Calculated properties

DD-PBE0 on HSE06 geometries predicts that the point defect Si_i in 4H-silicon carbide (4H polytype, charge +3, spin 1/2, about C3v symmetry, nucleus: C with 5 Si at 1.83 to 2.06 Å, 1.83 Å from the atom with the most spin, mean of 3 alike) (remark: this charge is never the stable one) has an A_iso(¹³C) of 15.5 MHz, a dipolar ¹³C hyperfine coupling constant T (A∥ = a_iso + 2T) of 4.02 MHz and a N↑ − N↓ in the atom's Voronoi cell of 0.042 electrons.